DFT results

We ran r2SCAN with spin–orbit coupling on Co2 Ge1 Pt2 Si1 (P4mm) and found that its μ_orb of Co (spins ∥ c) is 0.028 μ_B, its μ_orb of Si (spins ∥ c) is 0.003 μ_B, its μ_orb of Ge (spins ∥ a) is 0.004 μ_B and its μ_orb of Si (spins ∥ a) is 0.002 μ_B.